Calculated properties

Within r2SCAN, the RhSiTe(001) surface (P21/c) (Te-terminated, with Si beneath) is found to have a surface formation energy of 0.98 J/m^2.

Within HSE06, a random alloy of Fe0.5Ti1.5O3 (R-3c) is found to have a computed Eg of 1.56 eV.

Cr(Ga) in CuAu-ordered InGaP2 (P-4m2) was studied in HSE06, where its zero-phonon transition energy for electron capture by the q = 0 defect equals 1.04 eV, its relaxation energy for electron capture in charge state 0 equals 0.22 eV, its mean energy of the phonons coupled to electron capture by a center of charge 0 equals 33 meV, its lower limit of the Huang-Rhys parameter for electron capture at q = 0 equals 6.5, its classical NMP barrier (e⁻ capture, initial charge state 0) equals 0.79 eV and its emission peak energy for radiative electron capture in charge state 0 equals 0.83 eV.

the Ca2MgMoO6(001) surface (P21/c) (Ca2O2-terminated, with 2 O beneath, from the bulk band edges) was studied in r2SCAN, where its ionization energy equals 5.35 eV.

the B2 YMg(111) surface (Mg-terminated, with Y beneath) was studied in r2SCAN, where its workfunction equals 3.43 eV.

Mg(La) in Ba2LaSbO6 (R-3) was studied in r2SCAN with HSE06 band edges, where its zero-phonon transition energy for electron capture by the q = 0 defect equals 4.79 eV, its relaxation energy for electron capture in charge state 0 equals 1.17 eV, its mean energy of the phonons coupled to electron capture by a center of charge 0 equals 47 meV, its lower limit of the Huang-Rhys parameter for electron capture at q = 0 equals 24.6, its classical NMP barrier (e⁻ capture, initial charge state 0) equals 2.81 eV and its emission peak energy for radiative electron capture in charge state 0 equals 3.63 eV.

Zn(Li) in Li2PdO2 (Immm) was studied in HSE06 (remark: further charges may be stable), where its transition level ε(+/0) measured from the VBM equals 2.36 eV and its transition level ε(+/0) measured down from the CBM equals 0.84 eV.

the Ca3Fe3N5(10-1) surface (P-1) (Ca-terminated, with Fe beneath, from the bulk band edges) was studied in r2SCAN, where its electron affinity equals 1.64 eV.

the Na3LiP2O7(110) surface (C2221) (Na-terminated, with O (out of LiO), Li (out of LiO), O and NaPO beneath) was studied in r2SCAN, where its occupied surface-state level above the bulk VBM equals 0.38 eV, its surface LUMO depth below the bulk conduction band minimum equals 0.77 eV and its scalar surface stress ½ Tr f (positive if tensile) equals -0.4 N/m.

Interstitial Ca in CaMg2As2 (P-3m1) was studied in r2SCAN with HSE06 band edges (remark: further charges may be stable), where its transition level ε(2+/+) measured from the VBM equals 1.80 eV, its transition level ε(2+/+) measured down from the CBM equals 0.11 eV, its transition level ε(+/0) measured from the VBM equals 1.88 eV and its transition level ε(+/0) measured down from the CBM equals 0.03 eV.

Within r2SCAN+rVV10 with HSE06 band edges, La(Ba) in BaMgBiF (P4/nmm) (remark: further charges may be stable) is found to have a no. of unpaired electrons for defect charge +1 of 0.00 and a no. of unpaired electrons for defect charge 0 of 1.

Ni(Te) in β-tellurium trioxide was studied in HSE06, where its transition level ε(3+/−) measured from the VBM equals 1.14 eV, its transition level ε(3+/−) measured down from the CBM equals 1.79 eV, its transition level ε(−/2−) measured from the VBM equals 1.53 eV and its transition level ε(−/2−) measured down from the CBM equals 1.40 eV.

the Ca4HfN4(01-1) surface (P-1) (Ca-terminated, with N beneath) was studied in r2SCAN, where its out-of-plane displacement of outer calcium atoms (positive away from the slab centre) equals -0.02 angstrom.

the K2NiF4-type La2NiO4(001) surface (O-terminated, with La beneath, from the bulk band edges) was studied in HSE06, where its electron affinity equals 1.85 eV.

O(i) in zircon-type lanthanum vanadate was studied in r2SCAN with HSE06 band edges, where its transition level ε(+/0) measured from the VBM equals 0.95 eV, its transition level ε(+/0) measured down from the CBM equals 3.64 eV, its transition level ε(0/2−) measured from the VBM equals 3.36 eV and its transition level ε(0/2−) measured down from the CBM equals 1.23 eV.

Within r2SCAN+rVV10 with HSE06 band edges, Nb(Zr) in 1T-zirconium diselenide (P-3m1) (in the growth environment that most promotes this defect) is found to have a defect formation energy at mid-gap of 0.63 eV.

the Mg2SnGeN4(010) surface (Pmn21) (Mg2N2-terminated, with SnGeN beneath, from the bulk band edges) was studied in HSE06, where its electron affinity equals 2.79 eV.

Within DD-RSH-CAM, Zr(Y) in double perovskite Sr2YSbO6 is found to have a transition level ε(+/−) measured from the VBM of 5.97 eV, a transition level ε(+/−) measured down from the CBM of 1.36 eV, a transition level ε(−/3−) measured from the VBM of 6.18 eV and a transition level ε(−/3−) measured down from the CBM of 1.14 eV.

V(Te) in BiTeO4 (C2) (4c site (0.23, 0.63, 0.64), most favorable growth conditions for this defect) was studied in r2SCAN with HSE06 band edges (remark: further charges may be stable), where its formation energy (charge +1, Fermi level at VBM) equals 4.43 eV, its formation energy (charge 0, Fermi level at VBM) equals 5.73 eV, its formation energy (charge -1, Fermi level at VBM) equals 6.98 eV and its formation energy (charge -2, Fermi level at VBM) equals 8.96 eV.

Within r2SCAN, the Ni3Pt(112) surface (I4/mmm) (Ni3Pt-terminated, with Ni3Pt beneath) is found to have a site-projected magnetic moment of the outermost Ni atoms of 0.95 Bohr magnetons and a site-projected magnetic moment of the outermost Pt atoms of 0.35 Bohr magnetons.

Within r2SCAN with HSE06 band edges, Sr(Y) in Sr6Y2Al4O15 (C2) (in the growth environment that most promotes this defect) (remark: further charges may be stable) is found to have a formation energy (charge +1, Fermi level at VBM) of 1.14 eV, a formation energy (charge 0, Fermi level at VBM) of 1.55 eV and a formation energy (charge -1, Fermi level at VBM) of 2.87 eV.

the ZrMnGe(001) surface (Pnma) (Mn-terminated, with Mn beneath and, on the other side, Ge-terminated, with Zr beneath) was studied in r2SCAN, where its averaged surface energy E_surf equals 2.02 J/m^2 and its average of the principal surface stresses (mean of both faces, tension positive) equals 1.1 N/m.

Within r2SCAN, the BaCuTe2O7(010) surface (Ama2) (Ba-terminated, with 2 O beneath) is found to have a surface formation energy of 0.54 J/m^2.

A neutral O vacancy in Cu3(AsO4)2 (P-1) (site 2i at 0.14 0.66 0.64, O-rich) was studied in r2SCAN, where its defect formation energy equals 1.99 eV.